Crystal & Space group & Functional & Electrons per atom (filled shells, Pt 5d) & Band centre from the Fermi level (filled shells, Pt 5d) [eV] & Electrons per atom (filled shells, Cd 4d) & Band centre from the Fermi level (filled shells, Cd 4d) [eV] \\
\hline
orthorhombic Ca-Pt-Cd compound CaPtCd & Pnma & r²SCAN & 9.5 & -2.83 & 10 & -9.02 \\